First-principles data

aluminum in Fm-3m, cubic, (111) cleavage with H occupying interstitial sites on the fracture plane, 14.52 H per nm² or 1 per primitive cell of the plane, neutral cell, cut between atomic planes 2.30 Å apart by r²SCAN (remark: not checked against measurements; the guests by themselves already part the crystal) => relaxed work of separation (both faces together) 1.054 J/m²
RuAl(110) (clean surface), C atom (in CO; bonded to O, and to 2 Ru and Al of the surface) of reacted Cr(CO)6 (split into C5CrO5 (on Al and Ru) and CO (on Al and Ru)), coverage 1.00 per nm² by r2SCAN+rVV10 (remark: other products may be lower) => bond length C-O 1.18 Å, shortest bond length C-Ru (to the surface) 1.97 Å, longest bond length C-Ru (to the surface) 2.13 Å, bond length C-Al (to the surface) 2.31 Å, height above the adsorbate-free surface's top heavy atom 1.5 Å
hydrogenated amorphous silicon-carbon alloy (a-SiC:H) with 42 at.% H (model composition Si40C44H60), reaction Si-H + H2O → Si-OH + H2 of one molecule with one Si-H bond, lowest found in a search over such bonds by r2SCAN+rVV10 (remark: barely checked against measurements; the glass is a bond-switching model; probably about 0.2 eV too low, to judge by coupled cluster on molecules) => transition-state energy (relative to the free gas and the empty glass) 1.15 eV
Mo (110), bare, reaction Mo(CO)6 → Mo(CO)5* + CO* at a full inhibitor layer of 2,2,6,6-tetramethyl-3,5-heptanedione (enol) (bound by Hthd → C11H19O2* + ½ H2; 1.3 per nm²), less one molecule per cell,, 1.54 nm² cell, gas at 10 Pa by transition-state theory on rev-vdW-DF2//r2SCAN+rVV10 (remark: not checked against measurements; from a constrained structure, not a true saddle; with estimated vibrations) => log10 of the rate constant of the reaction from the adsorbed state in s⁻¹ (250 °C) 12.2
Ag (single atom) / free-standing 1L h-BN with one V_N by rev-vdW-DF2 on r2SCAN+rVV10 geometries (remark: not checked against measurements) => barrier to pass through the sheet from where it lands (from above) 3.52 eV, barrier to pass through the sheet from where it lands (from below) 3.52 eV
amorphous indium gallium zinc oxide with an atomic ratio of In:Ga:Zn = 2:3:1, O atom (bonded to 1 In and 2 Ga; 2.62 Å from the defect) at interstitial H (charge -1; as a hydroxyl; nearest metals Zn at 2.5 Å, Ga at 2.6 Å, In at 2.8 Å, In at 2.9 Å and In at 3.0 Å) by LAK on r2SCAN geometries (remark: such values missed their lab check; a learned potential made the glass; metals trap two of the electrons, and in HSE06 such forms are almost never as stable as charge +1; includes a lasting rearrangement of the glass) => quadrupole coupling C_Q of ¹⁷O 4.61 MHz
amorphous Si3N4 with 4.3×10¹⁴ cm⁻² NH2 and 4.3×10¹⁴ cm⁻² NH, reaction N-H* + CoCp(CO)2 → N-Co(CO)2* + CpH (CoCp(CO)2 = dicarbonyl(cyclopentadienyl)cobalt), 1.16 nm² cell by rev-vdW-DF2//r2SCAN+rVV10 (remark: r2SCAN+rVV10 missed its lab check on barriers; its edge-sharing tetrahedra may be unusually reactive; one patch of a glass that a learned potential made; the slab has a lower form) => activation barrier (from the adsorbed state) 1.70 eV, transition-state energy (relative to the separated reactants) 1.05 eV
single Re atom on free-standing graphene with a six-atom vacancy (one ring removed) whose 6 edge atoms are substituted by N by RPBE on r2SCAN+rVV10 geometries (remark: the same calculation in r2SCAN+rVV10 missed its lab check) => energy relative to an adatom on the pristine sheet (at its deepest site) -4.19 eV